Simulation summary

[r2SCAN+rVV10] wurtzite GaN alloyed with Y at 33.3% of the cation sites, (0001) growth plane, +3% biaxial strain, disorder represented by a single quasi-random Ga₃₂Y₁₆N₄₈ supercell: mean Z* of Ga normal to the c axis = 2.76 e, mean Born dynamical charge of Ga along [0001] or [001] (c axis) = 2.79 e, mean Z* of Y normal to the c axis = 3.14 e, mean Born dynamical charge of Y along [0001] or [001] (c axis) = 3.57 e, mean Z* of N normal to the c axis = -2.89 e, mean Born dynamical charge of N along [0001] or [001] (c axis) = -3.05 e
[r2SCAN+rVV10] wurtzite GaN doped with Be on 6.25% of cation sites and charge-compensated by vacancies on 2.08% of the N sites, fully relaxed Ga₄₅Be₃N₄₇ supercell, one special quasi-random structure: mean Z* of Ga normal to the c axis = 2.58 e, mean Born dynamical charge of Ga along [0001] or [001] (c axis) = 2.76 e, mean Z* of Be normal to the c axis = 1.92 e, mean Born dynamical charge of Be along [0001] or [001] (c axis) = 1.45 e, mean Z* of N normal to the c axis = -2.59 e, mean Born dynamical charge of N along [0001] or [001] (c axis) = -2.73 e
[r2SCAN+rVV10] magnesium- and zirconium-codoped wurtzite GaN, with 8.33% and 8.33% of cation sites occupied, respectively, (0001) growth plane, 0% biaxial strain, disorder represented by a single quasi-random Ga₄₀Mg₄Zr₄N₄₈ supercell: mean Z* of Ga normal to the c axis = 2.66 e, mean Born dynamical charge of Ga along [0001] or [001] (c axis) = 2.79 e, mean Z* of Mg normal to the c axis = 1.87 e, mean Born dynamical charge of Mg along [0001] or [001] (c axis) = 2.09 e, mean Z* of Zr normal to the c axis = 3.83 e, mean Born dynamical charge of Zr along [0001] or [001] (c axis) = 4.27 e
[r2SCAN+rVV10] wurtzite GaN alloyed with B at 4.17% of the cation sites, (0001) growth plane, -3% biaxial strain, disorder represented by a single quasi-random Ga₄₆B₂N₄₈ supercell: mean Z* of Ga normal to the c axis = 2.59 e, mean Born dynamical charge of Ga along [0001] or [001] (c axis) = 2.76 e, mean Z* of B normal to the c axis = 2.33 e, mean Born dynamical charge of B along [0001] or [001] (c axis) = 2.51 e, mean Z* of N normal to the c axis = -2.58 e, mean Born dynamical charge of N along [0001] or [001] (c axis) = -2.75 e